Computed values

Q: What does DD-PBE0 on HSE06 geometries give for the Nᵢ-Al(Ga) associate in α-gallium nitride (charge +2, spin 1/2, about C1 symmetry, nucleus: Ga with 4 N at 1.88 to 2.12 Å, 2.62 Å from the atom with the most spin) (remark: the isotropic part lacks core polarization)?
A: The isotropic hyperfine parameter a(⁶⁹Ga) is 39.2 MHz and the axial hyperfine coupling constant b of ⁶⁹Ga (with A∥ = a + 2b) is 12.8 MHz.

Task: estimate the r2SCAN on HSE06 geometries result for Ni on Ga's site in beta-Ga2O3 [C2/m] (charge 0, spin 1/2, on the Ga site with 6 O at a mean 2.00 Å, about C1 symmetry, nucleus: Ga with 6 O at 1.90 to 2.12 Å, 3.04 Å from the atom with the most spin) (remark: the isotropic part lacks core polarization; in a test radical the isotropic part was over 25% off the all-electron value).
Answer: isotropic hyperfine parameter a(⁶⁹Ga) -14.3 MHz and axial hyperfine coupling constant b of ⁶⁹Ga (with A∥ = a + 2b) -0.66 MHz